DFT results

r²SCAN+rVV10 gives rhombohedral ClO6TaTe2 [R-3m, No. 166] a ρ_calc of 5.50 g/cm³, a formation energy with respect to competing phases of 18 meV atom⁻¹ and an atomization energy per atom of 4.96 eV/atom. r²SCAN+rVV10 gives orthorhombic As2CaK2 [Immm, No. 71] a ρ_calc of 2.94 g/cm³, a formation energy with respect to competing phases of 162 meV atom⁻¹ and an atomization energy per atom of 2.73 eV/atom.